Computed values

At the HSE06-D3(BJ)//r2SCAN+rVV10 level, the reaction O-H* + Hf(NMe2)4 → O-Hf(NMe2)3* + HNMe2 (Hf(NMe2)4 = tetrakis(dimethylamido)hafnium) at a full inhibitor layer of (dimethylamino)trimethylsilane (bound by SiMe3(NMe2) + H* → SiC3H9* + C2H7N; 3.1 per nm²), less one molecule per cell, on OH-covered m-HfO₂(1̄11) (terminal hydroxyls: 2.3 nm⁻², bridging hydroxyls: 2.3 nm⁻²) (A = 1.31 nm² per cell) (remark: not checked against measurements; a surface atom is drawn up, over an unknown barrier; other bonds change too; the reference layer relaxed to a lower form) shows a ΔE_rxn (separated reactants → separated products) of -1.45 eV. According to transition-state theory on rev-vdW-DF2//r2SCAN+rVV10, the reaction Mo(cht)(CO)3 → Mo(cht)(CO)2* + CO* (and then CO leaves to the gas; Mo(cht)(CO)3 = tricarbonyl(cycloheptatriene)molybdenum) at a full inhibitor layer of ethanol (bound by EtOH → C2H5O* + ½ H2; 6.7 per nm²), less one molecule per cell, on bare TiN(100) (1.78 nm² cell, gas at 10 Pa) (remark: not checked against measurements; with estimated vibrations) has an Arrhenius activation energy for product desorption into the gas phase at 250 °C of 0.64 eV and a base-10 logarithm of the product desorption rate constant in s⁻¹ at 250 °C of 9.7. According to optB88-vdW//r2SCAN+rVV10, an inhibitor layer of butanethiol (bound by BuSH → C4H9S* + ½ H2) on Ru(0001) with 1 ML of H in fcc hollow sites (A = 1.57 nm² per cell) (remark: r2SCAN+rVV10 missed its lab check on layers' densities and losses; the full layer is unfavourable at 200 °C and 100 Pa; this layer may not form) has an areal density at saturation (limit: no sites left, or further molecules bound more than 0.5 eV less strongly than the first) of 5.1 molecules per nm². At the transition-state theory on ωB97M-V//r2SCAN+rVV10 level, the reaction Mo(CO)5* + H2 → Mo(CO)4(H2)* + CO on methylated amorphous SiO2 (a model of SiOCH), with 2.8 Si-CH3 and 1.4 OH per nm², carrying the product of Mo(CO)6 → Mo(CO)5* + CO (1.45 nm² periodic slab, gas held at 10 Pa) (remark: not checked against measurements; one patch of a glass that a learned potential made; the ligand could probably leave far faster unaided; the slab may have a lower form) shows a lg(k/s⁻¹) for the reaction starting from the adsorbed state, 250 °C of 2.1.